Simulation summary

- underdense amorphous InGaZnO4 of density 4.75 g/cm³, Ga atom (with a share of the trapped electrons; neighbours O at 1.83, 1.93 and 2.04 Å; nearest metal In at 2.81 Å; 1.52 Å from the defect) at an O vacancy (charge 0; the missing O was bonded to 1 In and 2 Ga; nearest metals Ga at 1.5 Å, In at 1.9 Å, Ga at 2.7 Å, Zn at 3.2 Å and Zn at 3.3 Å): HSE06 ΔSCF on r²SCAN geometries (remark: not checked against measurements; a learned potential made the glass) Ga 2p XPS binding energy shift vs. the mean over Ga atoms in the defect-free film -0.55 eV
- amorphous In-Ga oxide (In:Ga = 1:5), metal with a share of the trapped electrons at an O vacancy holding one H (charge -1; with two electrons trapped on metals): HSE06 ΔSCF on r²SCAN geometries (remark: not checked against measurements; a learned potential made the glass; without the cell's charged background, about 0.2 eV higher per unit of positive charge; some sites include a lasting rearrangement of the glass; most sites are probably less stable than at charge +1) mean Ga 2p core-level binding-energy shift over 7 Ga sites (relative to the Ga mean in the defect-free film) -0.48 eV, min. ΔBE(Ga 2p) (7 Ga sites, vs. mean Ga BE of the defect-free film) -0.83 eV, Ga 2p core-level binding energy shift relative to the Ga average in the defect-free film (maximum over 7 sites where the atom is Ga) -0.34 eV
- a-HfO2/a-InGaZn4O7 stack, Ga atom (bonded to 3 O at 1.80 to 1.87 Å and 1 F at 1.91 Å; bonded to the added F; 0.4 Å into the amorphous InGaZn4O7 from the interface) at an O vacancy with added F (charge +1; 0.3 Å into the amorphous InGaZn4O7 from the interface) in a stack: HSE06 ΔSCF (remark: atoms' shifts narrowly missed their lab check; one small model of the interface) gallium 2p binding energy minus its average over the interior of the amorphous InGaZn4O7 lacking the defect 0.45 eV
- beta-Ga2O3 (C2/m), vanadium substitutional on Ga, charge +2, on the Ga site with 4 O at 1.84 to 1.87 Å, atom: Ga with 4 O at 1.82 to 1.93 Å, 3.1 Å from the defect: HSE06 ΔSCF on r²SCAN geometries (remark: such values missed their lab check, which had only other elements) gallium 2p core-electron binding energy minus its value at the same site in the defect-free lattice 0.96 eV, Ga 2p XPS chemical shift vs. the mean of all gallium sites in the defect-free crystal 1.01 eV
- GaN(0001)–Al2O3 interface structure, Ga atom (bonded to 3 N at 1.87 Å; 2.2 Å from the defect's centre; 1.3 Å into the GaN from the interface at the Ga face (0001) of GaN) at an O vacancy (charge +2; 0.8 Å into the amorphous Al2O3 from the interface at the Ga face (0001) of GaN) in a stack: HSE06 ΔSCF (remark: atoms' shifts narrowly missed their lab check; one small model of the interface; the glass has partly ordered; includes a wider rearrangement of the stack) ΔBE (Ga 2p, same atom, with defect minus without) 1.59 eV
- wurtzite GaN (P63mc), interstitial Pt, charge 0, atom: Ga with 2 N at 1.84 to 1.86 Å and 1 Pt at 2.20 Å, 2.2 Å from the defect: PBEsol ΔSCF on r²SCAN geometries (remark: such values missed their lab check, which had only other elements; less sure, as charge may have moved towards the hole) binding-energy shift of the Ga 2p photoemission peak from its position in the defect-free material 0.50 eV
- a-In–Ga–Zn–O with cation ratio In:Ga:Zn = 3:2:1, random atom, no defects: HSE06 ΔSCF on r²SCAN geometries (remark: not checked against measurements; a learned potential made the glass) mean Ga 2p binding energy of 4 sites minus that of all Ga atoms in the defect-free film 0.19 eV, XPS binding-energy shift of Ga 2p from the gallium average in the defect-free film (lowest value among 4 sites) -0.05 eV, Ga 2p chemical shift with respect to the average Ga 2p binding energy in the defect-free film, highest of 4 sites 0.78 eV, 1σ spread of the Ga 2p core-level binding-energy shift over 4 sites 0.40 eV, mean In 3d binding energy of 4 sites minus that of all In atoms in the defect-free film 0.13 eV, XPS binding-energy shift of In 3d from the indium average in the defect-free film (lowest value among 4 sites) -0.11 eV
- polar-oriented GaN with SiO2 overlayers, Ga atom (bonded to 1 H at 1.54 Å and 3 O at 1.87 to 1.92 Å; bonded to the added H; 2.2 Å into the amorphous SiO2 from the interface at the N face (000-1) of GaN) at interstitial H (charge -1; 3.7 Å into the amorphous SiO2 from the interface at the N face (000-1) of GaN) in a stack: HSE06 ΔSCF (remark: atoms' shifts narrowly missed their lab check; one small model of the interface; includes this model's interface dipole; not converged with the cell's size) ΔBE(Ga 2p) vs. the interior average of defect-free GaN -0.70 eV
- amorphous Ga-Zn oxide (Ga:Zn = 1:1), Ga atom (with a share of the trapped electrons; neighbours O at 1.82, 1.89 and 1.90 Å; nearest metal Zn at 2.41 Å; 2.09 Å from the defect) at an O vacancy holding one H (charge -1; as H on metal; the missing O was bonded to 2 Ga and 2 Zn; nearest metals Zn at 1.9 Å, Ga at 2.1 Å, Ga at 2.1 Å, Zn at 2.2 Å and Zn at 3.2 Å): HSE06 ΔSCF on r²SCAN geometries (remark: not checked against measurements; a learned potential made the glass; metals trap two of the electrons, and in HSE06 such forms are almost never as stable as charge +1; without the cell's charged background, about 0.2 eV higher per unit of positive charge) Ga 2p XPS binding energy shift vs. the mean over Ga atoms in the defect-free film -1.20 eV
- a-In–Ga–Zn–O with cation ratio In:Ga:Zn = 3:1:1, Ga atom (neighbours O at 1.88, 1.96, 1.96 and 2.01 Å; H at 1.66 Å; nearest metal In at 2.95 Å; 1.66 Å from the defect) at an O vacancy holding one H (charge -1; as H on metal; the missing O was bonded to 3 In and 1 Ga; nearest metals Ga at 1.4 Å, In at 2.0 Å, In at 2.5 Å, In at 3.6 Å and Ga at 3.9 Å): r²SCAN ΔSCF (remark: not checked against measurements; a learned potential made the glass; metals trap two of the electrons, and in HSE06 such forms are almost never as stable as charge +1; without the cell's charged background, about 0.2 eV higher per unit of positive charge) Ga 2p XPS binding energy shift vs. the mean over Ga atoms in the defect-free film -0.23 eV
- amorphous In-Ga-Zn oxide (In:Ga:Zn = 2:3:1), Ga atom (neighbours O at 1.81, 1.83 and 1.90 Å; H at 1.59 Å; nearest metal Ga at 3.07 Å; 1.59 Å from the defect) at interstitial H (charge -1; as H on metal; nearest metals Ga at 1.6 Å, In at 2.2 Å, Ga at 3.0 Å, Zn at 3.0 Å and Ga at 3.3 Å): HSE06 ΔSCF on r²SCAN geometries (remark: not checked against measurements; a learned potential made the glass; usually not the lowest form at this charge; includes a lasting rearrangement of the glass; without the cell's charged background, about 0.2 eV higher per unit of positive charge) Ga 2p XPS binding energy shift vs. the mean over Ga atoms in the defect-free film -0.33 eV
- Si, Se-Ga pair (Se_Si–Ga_Si), charge +1, atom: Ga with 3 Si at 2.37 Å and 1 Se at 2.65 Å, part of the defect: r²SCAN ΔSCF (remark: such values missed their lab check, which had only other elements; one k-point can split like atoms by about 0.3 eV) Ga 2p XPS chemical shift vs. Ga on the Si site (q = -1) 1.33 eV, initial-state component of the Ga 2p XPS chemical shift, referenced to gallium substituting for silicon in the -1 charge state 1.17 eV, final-state contribution to the Ga 2p core-level shift relative to Ga on the Si site in charge state -1 0.16 eV
- amorphous Ga-Zn oxide (Ga:Zn = 1:2), Ga atom (with a share of the trapped electrons; neighbours O at 1.92, 1.92 and 1.97 Å; nearest metal Zn at 2.57 Å; 1.65 Å from the defect) at an O vacancy (charge 0; the missing O was bonded to 1 Ga and 3 Zn; nearest metals Zn at 1.5 Å, Ga at 1.7 Å, Zn at 2.0 Å, Zn at 3.1 Å and Zn at 3.2 Å): r²SCAN ΔSCF (remark: not checked against measurements; a learned potential made the glass) Ga 2p XPS binding energy shift vs. the mean over Ga atoms in the defect-free film -0.47 eV
- pseudomorphic Al0.25Ga0.75N layer on a GaN(0001) substrate, Ga atom (bonded to 4 N at 1.95 to 1.97 Å; 4.9 Å from the defect's centre; 1.0 Å into the Al0.25Ga0.75N from the interface at the N face (000-1) of GaN) at interstitial H (charge -1; 0.3 Å into the Al0.25Ga0.75N from the interface at the N face (000-1) of GaN) in a stack: HSE06 ΔSCF (remark: atoms' shifts narrowly missed their lab check; one small model of the interface; the alloy is an ordered stand-in; includes this model's interface dipole) ΔBE(Ga 2p) vs. the interior average of defect-free GaN -0.29 eV
- a-In–Ga–Zn–O with cation ratio In:Ga:Zn = 2:1:3, Ga atom (neighbours O at 1.83, 1.85 and 1.85 Å; H at 1.68 Å; nearest metal In at 3.04 Å; 1.68 Å from the defect) at an O vacancy holding one H (charge +1; as H on metal; the missing O was bonded to 1 In, 1 Ga and 2 Zn; nearest metals Ga at 1.8 Å, Zn at 2.0 Å, Zn at 2.4 Å, In at 2.6 Å and Zn at 3.5 Å): LAK ΔSCF on r²SCAN geometries (remark: not checked against measurements; a learned potential made the glass; without the cell's charged background, about 0.2 eV higher per unit of positive charge) Ga 2p XPS binding energy shift vs. the mean over Ga atoms in the defect-free film 0.34 eV
- a-In–Ga–Zn–O with cation ratio In:Ga:Zn = 1:1:2, Ga atom (neighbours O at 1.82, 1.85, 1.85 and 1.89 Å; nearest metal Zn at 2.97 Å), quenched structure 2, no defects: HSE06 ΔSCF on r²SCAN geometries (remark: not checked against measurements; a learned potential made the glass) Ga 2p XPS binding energy shift vs. the mean over Ga atoms in the defect-free film -0.09 eV
- amorphous In-Ga-Zn oxide (In:Ga:Zn = 4:2:3), Ga atom (with a share of the trapped electrons; neighbours O at 1.86, 1.90 and 1.94 Å; nearest metal In at 2.76 Å; 3.07 Å from the defect) at interstitial H (charge -1; as a hydroxyl; nearest metals Zn at 2.7 Å, Ga at 2.7 Å, Zn at 2.7 Å, In at 2.8 Å and In at 3.0 Å): r²SCAN ΔSCF (remark: not checked against measurements; a learned potential made the glass; metals trap two of the electrons, and in HSE06 such forms are almost never as stable as charge +1; includes a lasting rearrangement of the glass; without the cell's charged background, about 0.2 eV higher per unit of positive charge) Ga 2p XPS binding energy shift vs. the mean over Ga atoms in the defect-free film -0.25 eV
- amorphous In-Ga oxide (In:Ga = 1:2), Ga atom (neighbours O at 1.83, 1.87 and 1.88 Å; H at 1.59 Å; nearest metal In at 2.86 Å; 1.59 Å from the defect) at an O vacancy holding two H (charge +2; as one H on metal and a hydroxyl; the missing O was bonded to 1 In and 2 Ga; nearest metals Ga at 1.8 Å, In at 2.1 Å, Ga at 2.2 Å, In at 3.3 Å and Ga at 3.6 Å): HSE06 ΔSCF on r²SCAN geometries (remark: not checked against measurements; a learned potential made the glass; the structure isn't a minimum in HSE06; without the cell's charged background, about 0.2 eV higher per unit of positive charge) Ga 2p XPS binding energy shift vs. the mean over Ga atoms in the defect-free film -0.07 eV
- a-In–Ga–Zn–O with cation ratio In:Ga:Zn = 1:2:1, metal with a share of the trapped electrons at interstitial H (charge -1; with two electrons trapped on metals): r²SCAN ΔSCF (remark: not checked against measurements; a learned potential made the glass; without the cell's charged background, about 0.2 eV higher per unit of positive charge; some sites may ionize in a larger cell; most sites include a lasting rearrangement of the glass; most sites are probably less stable than at charge +1) mean Ga 2p core-level binding-energy shift over 8 Ga sites (relative to the Ga mean in the defect-free film) -0.54 eV, min. ΔBE(Ga 2p) (8 Ga sites, vs. mean Ga BE of the defect-free film) -1.01 eV, Ga 2p core-level binding energy shift relative to the Ga average in the defect-free film (maximum over 8 sites where the atom is Ga) -0.10 eV, mean In 3d core-level binding-energy shift over 14 In sites (relative to the In mean in the defect-free film) -0.45 eV, min. ΔBE(In 3d) (14 In sites, vs. mean In BE of the defect-free film) -0.90 eV, In 3d core-level binding energy shift relative to the In average in the defect-free film (maximum over 14 sites where the atom is In) 0.06 eV
- a-In–Ga–Zn–O with cation ratio In:Ga:Zn = 1:4:1, Ga atom (with a share of the trapped electrons; neighbours O at 1.82, 1.88 and 1.91 Å; nearest metal Ga at 2.63 Å; 1.57 Å from the defect) at an O vacancy (charge 0; the missing O was bonded to 1 In and 2 Ga; nearest metals Ga at 1.6 Å, Ga at 1.7 Å, In at 2.0 Å, Ga at 3.0 Å and Ga at 3.3 Å): LAK ΔSCF on r²SCAN geometries (remark: not checked against measurements; a learned potential made the glass) Ga 2p XPS binding energy shift vs. the mean over Ga atoms in the defect-free film -0.12 eV
- GaAs(110)–HfO2 interface structure, Ga atom (bonded to 4 As at 2.47 to 2.49 Å; 2.8 Å into the GaAs from the interface) in a stack: PBEsol ΔSCF on HSE06 geometries (remark: atoms' shifts narrowly missed their lab check; one small model of the interface) ΔBE(Ga 2p) vs. the GaAs interior mean -0.02 eV, initial-state ΔBE(Ga 2p) vs. mean line in the GaAs interior -0.08 eV, final-state (relaxation) component of the Ga 2p chemical shift referenced to the mean peak position inside the GaAs 0.06 eV
- a-SiO2/a-InGaZnO4 stack, Ga atom (bonded to 5 O at 1.83 to 2.17 Å; 6.5 Å into the amorphous InGaZnO4 from the interface) in a stack: PBEsol ΔSCF on HSE06 geometries (remark: atoms' shifts narrowly missed their lab check; one small model of the interface) Ga 2p core-level shift with respect to the mean binding energy in the a-InGaZnO4 interior -0.19 eV, initial-state contribution to the Ga 2p core-level shift relative to the mean line inside the amorphous InGaZnO4 -0.20 eV, electronic relaxation contribution to the Ga 2p BE shift from the average over interior gallium atoms of the amorphous InGaZnO4 0.01 eV
- a-HfO2/a-In3GaZn2O8 stack, Ga atom (bonded to 4 O at 1.84 to 1.88 Å; 6.5 Å into the amorphous In3GaZn2O8 from the interface) in a stack: r²SCAN ΔSCF on HSE06 geometries (remark: atoms' shifts narrowly missed their lab check; one small model of the interface) Ga 2p core-level shift with respect to the mean binding energy in the a-In3GaZn2O8 interior 0.02 eV
- amorphous Ga-Zn oxide (Ga:Zn = 1:5), Ga atom (neighbours O at 1.83, 1.86, 1.86 and 1.89 Å; nearest metal Zn at 2.83 Å), defect-free, quenched sample 2: LAK ΔSCF on r²SCAN geometries (remark: not checked against measurements; a learned potential made the glass) Ga 2p XPS binding energy shift vs. the mean over Ga atoms in the defect-free film 0.09 eV
- a-In–Ga–Zn–O with cation ratio In:Ga:Zn = 5:1:6, Ga atom (neighbours O at 1.82, 1.83, 1.87 and 1.89 Å; nearest metal Zn at 2.93 Å), quenched structure 1, no defects: LAK ΔSCF on r²SCAN geometries (remark: not checked against measurements; a learned potential made the glass) Ga 2p XPS binding energy shift vs. the mean over Ga atoms in the defect-free film 0.18 eV
- amorphous In-Ga-Zn oxide (In:Ga:Zn = 2:1:2), Ga atom (with a share of the trapped electrons; neighbours O at 1.90, 1.94 and 1.97 Å; nearest metal In at 2.75 Å; 1.58 Å from the defect) at an O vacancy (charge 0; the missing O was bonded to 3 In and 1 Ga; nearest metals Ga at 1.6 Å, In at 1.9 Å, In at 2.4 Å, In at 2.4 Å and Ga at 3.5 Å): LAK ΔSCF on r²SCAN geometries (remark: not checked against measurements; a learned potential made the glass) Ga 2p XPS binding energy shift vs. the mean over Ga atoms in the defect-free film -0.31 eV
- Al2O3 on cation-terminated In0.5Ga0.5As(001), Ga atom (bonded to 3 As at 2.38 to 2.44 Å; 3.2 Å from the defect's centre; 3.9 Å into the In0.5Ga0.5As from the interface) at an As vacancy (charge +1; 1.9 Å into the In0.5Ga0.5As from the interface) in a stack: r²SCAN ΔSCF on HSE06 geometries (remark: atoms' shifts narrowly missed their lab check; one small model of the interface; the alloy is an ordered stand-in) ΔBE(Ga 2p) vs. the interior average of defect-free In0.5Ga0.5As 0.41 eV
- a-In–Ga–Zn–O with cation ratio In:Ga:Zn = 1:3:2, Ga atom (with a share of the trapped electrons; neighbours O at 1.87, 1.91 and 1.97 Å; nearest metal Ga at 2.54 Å; 3.46 Å from the defect) at interstitial H (charge -1; as a hydroxyl; nearest metals Ga at 2.4 Å, In at 2.7 Å, In at 2.8 Å, Ga at 3.1 Å and Zn at 3.4 Å): LAK ΔSCF on r²SCAN geometries (remark: not checked against measurements; a learned potential made the glass; metals trap two of the electrons, and in HSE06 such forms are almost never as stable as charge +1; without the cell's charged background, about 0.2 eV higher per unit of positive charge) Ga 2p XPS binding energy shift vs. the mean over Ga atoms in the defect-free film -0.17 eV
- polar-oriented GaN with Si3N4 overlayers, Ga atom (bonded to 3 N at 1.90 to 1.93 Å; 1.9 Å from the defect's centre; 0.8 Å into the GaN from the interface at the Ga face (0001) of GaN) at an N vacancy (charge +1; 1.4 Å into the GaN from the interface at the Ga face (0001) of GaN) in a stack: PBEsol ΔSCF on HSE06 geometries (remark: atoms' shifts narrowly missed their lab check; one small model of the interface) ΔBE (Ga 2p, same atom, with defect minus without) 0.59 eV, initial-state term of ΔEB(Ga 2p) relative to the same atom in the defect-free model 0.99 eV, Ga 2p ΔBE, final-state part (with defect minus without, same atom) -0.40 eV
- GaN(0001)–Al2SiO5 interface structure, Ga atom (bonded to 1 H at 1.53 Å and 3 N at 1.95 to 1.98 Å; 0.9 Å into the GaN from the interface at the Ga face (0001) of GaN) in a stack: PBEsol ΔSCF on HSE06 geometries (remark: atoms' shifts narrowly missed their lab check; one small model of the interface) ΔBE(Ga 2p) vs. the GaN interior mean -0.22 eV, initial-state ΔBE(Ga 2p) vs. mean line in the GaN interior -0.22 eV, final-state (relaxation) component of the Ga 2p chemical shift referenced to the mean peak position inside the GaN 0.00 eV
- a-HfO2/a-InGa3Zn2O8 stack, Ga atom (bonded to 5 O at 1.89 to 2.03 Å; 2.1 Å from the defect's centre; 2.5 Å into the amorphous InGa3Zn2O8 from the interface) at an O vacancy (charge 0; 2.5 Å into the amorphous InGa3Zn2O8 from the interface) in a stack: HSE06 ΔSCF (remark: atoms' shifts narrowly missed their lab check; one small model of the interface) gallium 2p binding energy minus its average over the interior of the amorphous InGa3Zn2O8 lacking the defect -0.36 eV
- Ga-Zn-O in the amorphous phase (Ga:Zn at. ratio 5:1), random atom, no defects: r²SCAN ΔSCF (remark: not checked against measurements; a learned potential made the glass) mean Ga 2p binding energy of 4 sites minus that of all Ga atoms in the defect-free film -0.06 eV, XPS binding-energy shift of Ga 2p from the gallium average in the defect-free film (lowest value among 4 sites) -0.41 eV, Ga 2p chemical shift with respect to the average Ga 2p binding energy in the defect-free film, highest of 4 sites 0.21 eV, 1σ spread of the Ga 2p core-level binding-energy shift over 4 sites 0.26 eV, mean O 1s binding energy of 16 sites minus that of all O atoms in the defect-free film 0.05 eV, XPS binding-energy shift of O 1s from the oxygen average in the defect-free film (lowest value among 16 sites) -0.99 eV